## Ga$_2$La$_5$Pd [Pbam]
r2SCAN meta-GGA results
unscreened free-electron (Drude) plasma energy: 1.92 eV
lowest of the three principal unscreened plasma energies: 1.70 eV
position of the lowest plasmon resonance: 11.64 eV
plasmonic figure of merit −ε′/ε″ at 633 nm: 0.27
opaque-surface solar absorptance α$_{sol}$: 39 %
visible light transmittance of a 10 nm film: 25 %

## FeNiV$_2$ [P4/mmm]
r2SCAN meta-GGA results
unscreened free-electron (Drude) plasma energy: 5.07 eV
lowest of the three principal unscreened plasma energies: 4.91 eV
position of the lowest plasmon resonance: 15.45 eV
opaque-surface solar absorptance α$_{sol}$: 40 %
visible light transmittance of a 10 nm film: 22 %
spectral width of the indefinite-permittivity range: 0.00 eV

## Cu$_3$FeTi$_8$ [P4/mmm]
r2SCAN meta-GGA results
unscreened free-electron (Drude) plasma energy: 3.36 eV
lowest of the three principal unscreened plasma energies: 2.25 eV
position of the lowest plasmon resonance: 15.96 eV
plasmonic figure of merit −ε′/ε″ at 633 nm: 0.01
opaque-surface solar absorptance α$_{sol}$: 40 %
visible light transmittance of a 10 nm film: 16 %

## CoLaZr [P4/nmm]
r2SCAN meta-GGA results
unscreened free-electron (Drude) plasma energy: 4.68 eV
lowest of the three principal unscreened plasma energies: 4.39 eV
position of the lowest plasmon resonance: 12.81 eV
opaque-surface solar absorptance α$_{sol}$: 43 %
visible light transmittance of a 10 nm film: 20 %
spectral width of the indefinite-permittivity range: 0.00 eV

## Rh$_3$Si$_4$Y$_2$Zn [P-4m2]
r2SCAN meta-GGA results
unscreened free-electron (Drude) plasma energy: 4.45 eV
lowest of the three principal unscreened plasma energies: 2.90 eV
position of the lowest plasmon resonance: 17.52 eV
plasmonic figure of merit −ε′/ε″ at 633 nm: 0.43
opaque-surface solar absorptance α$_{sol}$: 39 %
visible light transmittance of a 10 nm film: 39 %

## Mn2FeGe3 [Cmmm]
r2SCAN meta-GGA results
unscreened free-electron (Drude) plasma energy: 4.31 eV
lowest of the three principal unscreened plasma energies: 2.48 eV
position of the lowest plasmon resonance: 18.52 eV
opaque-surface solar absorptance α$_{sol}$: 46 %
visible light transmittance of a 10 nm film: 23 %
spectral width of the indefinite-permittivity range: 0.00 eV

## GaLiNiZn [F-43m]
r2SCAN meta-GGA results
unscreened free-electron (Drude) plasma energy: 7.90 eV
position of the lowest plasmon resonance: 13.99 eV
plasmonic figure of merit −ε′/ε″ at 633 nm: 0.42
opaque-surface solar absorptance α$_{sol}$: 30 %
visible light transmittance of a 10 nm film: 38 %
interband ε$_2$ averaged over 800–2500 nm: 11

## cubic perovskite BaO$_3$Ru [Pm-3m]
r2SCAN meta-GGA results
unscreened free-electron (Drude) plasma energy: 4.17 eV
position of the lowest plasmon resonance: 1.60 eV
transparency bandwidth above the plasmon resonance: 0.32 eV
opaque-surface solar absorptance α$_{sol}$: 58 %
visible light transmittance of a 10 nm film: 80 %
interband ε$_2$ averaged over 800–2500 nm: 1.2